When ZrFe4Si2 (Cmmm) is calculated with r2SCAN, the maximum atomic magnetic moment μ_max is 2.79 μ_B, the saturation magnetic polarisation Js is 1.26 T, the Fermi-level spin polarization magnitude is 17 % and the E(lowest non-FM order) − E(FM) is 7 meV per magnetic atom.